Calculated properties

Calculations on Li<sub>3</sub>Sc<sub>3</sub>Te<sub>2</sub>O<sub>12</sub> (#1) with r2SCAN+rVV10 yield a magnetization M of 0.00 μ_B/atom.
Calculations on LiDySe<sub>2</sub> (lithium dysprosium selenide) (#166) with r2SCAN+rVV10 (remark: 4f moments left out) yield a magnetization M of 0.00 μ_B/atom.
Calculations on Mn<sub>6</sub>As<sub>2</sub>Se<sub>3</sub> (#160) with r2SCAN+rVV10 yield a magnetization M of 0.00 μ_B/atom.
With r2SCAN, we obtain for the W-Ni compound WNi<sub>3</sub> (#194) a magnetization M of 0.00 μ_B/atom.